DFT (PBEsol) predicts that the (010) facet of Sn3Ge2Pb (Imm2, #44) (13.4 Å thick layer) has a mean distance to the closest neighbouring atom of 2.715 angstrom, a film thickness measured between the outermost atomic centers of 12.16 angstrom and a shortest interatomic distance of 2.663 angstrom.
DFT (PBE) predicts that the (11-20) facet of PtZnSn2 (P-3m1, #164) (6.6 Å thick layer) has a mean distance to the closest neighbouring atom of 2.674 angstrom, a film thickness measured between the outermost atomic centers of 4.664 angstrom and a shortest interatomic distance of 2.616 angstrom.
DFT (PBE) predicts that the (010) surface of InSn (C2/m) (5.7 Å film) has a mean distance to the closest neighbouring atom of 3.029 angstrom, a film thickness measured between the outermost atomic centers of 2.912 angstrom and a shortest interatomic distance of 2.981 angstrom.
DFT (PBEsol) gives the (110) facet of PtAl4 (I4/m, #87) (4.4 Å thick layer) a mean distance to the closest neighbouring atom of 2.611 angstrom, a film thickness measured between the outermost atomic centers of 3.196 angstrom and a shortest interatomic distance of 2.608 angstrom.
DFT (PBEsol) gives the (110) surface of zinc-blende ZnSe (F-43m) (12.0 Å film) a mean distance to the closest neighbouring atom of 2.404 angstrom, a film thickness measured between the outermost atomic centers of 10.33 angstrom and a shortest interatomic distance of 2.379 angstrom.
DFT (PBEsol) gives the (10-10) facet of hexagonal close-packed lanthanum (12.7 Å thick layer) a mean distance to the closest neighbouring atom of 3.589 angstrom, a film thickness measured between the outermost atomic centers of 10.42 angstrom and a shortest interatomic distance of 3.583 angstrom.
DFT (PBE) predicts that the (110) facet of AlBAs2 (C2/m, #12) (10.5 Å thick layer) has a mean distance to the closest neighbouring atom of 2.077 angstrom, a film thickness measured between the outermost atomic centers of 10.06 angstrom and a shortest interatomic distance of 1.934 angstrom.
DFT (PBEsol) predicts that a (100) film of RbC2N3 (about 9 Å thick, with P for the outermost N) has a mean distance to the closest neighbouring atom of 1.561 angstrom, a height difference Δz between the highest and lowest atoms of 8.649 angstrom and a shortest interatomic distance between a substituted site and the remainder of the film of 1.584 angstrom.
DFT-LDA gives a (110) film of MgO (about 8 Å thick, with Cu for the outermost Mg) a mean distance to the closest neighbouring atom of 1.866 angstrom, a height difference Δz between the highest and lowest atoms of 6.217 angstrom and a shortest interatomic distance between a substituted site and the remainder of the film of 1.772 angstrom.
DFT (PBE) gives the (100) facet of marcasite-type ruthenium diantimonide (Pnnm, #58) (12.0 Å thick layer) a mean distance to the closest neighbouring atom of 2.603 angstrom, a film thickness measured between the outermost atomic centers of 11.25 angstrom and a shortest interatomic distance of 2.559 angstrom.
DFT (PBE) gives a thin (111)-oriented layer of Be2B (diberyllium boride) (thickness ≈ 11 Å, Mn substituted for the outermost Be) a mean distance to the closest neighbouring atom of 1.987 angstrom, a height difference Δz between the highest and lowest atoms of 9.819 angstrom and a shortest interatomic distance between a substituted site and the remainder of the film of 2.052 angstrom.
DFT (PBEsol) predicts that the (0001) surface of Mn3Ir (P63/mmc) (4.0 Å film) (remark: doubtful) has a mean distance to the closest neighbouring atom of 2.328 angstrom, a film thickness measured between the outermost atomic centers of 1.960 angstrom and a shortest interatomic distance of 2.296 angstrom.
r2SCAN meta-GGA predicts that the (010) facet of MgCd3O4 (Amm2, #38) (4.3 Å thick layer) has a mean distance to the closest neighbouring atom of 2.046 angstrom, a film thickness measured between the outermost atomic centers of 3.202 angstrom and a shortest interatomic distance of 1.915 angstrom.
PBE+D3(BJ) gives a two-dimensional crystal of SnP2S6 (R3, #146) (1L) a mean distance to the closest neighbouring atom of 2.095 angstrom, a height difference Δz between the highest and lowest atoms of 3.323 angstrom and a unit-cell parameter a of 6.010 angstrom.
r2SCAN meta-GGA gives the (110) facet of NbW4 (I4/mmm, #139) (4.5 Å thick layer) a mean distance to the closest neighbouring atom of 2.591 angstrom, a film thickness measured between the outermost atomic centers of 2.295 angstrom and a shortest interatomic distance of 2.557 angstrom.
DFT (PBEsol) gives the (101) surface of φ-AgIn2 (I4/mcm) (8.7 Å film) a mean distance to the closest neighbouring atom of 2.849 angstrom, a film thickness measured between the outermost atomic centers of 7.355 angstrom and a shortest interatomic distance of 2.792 angstrom.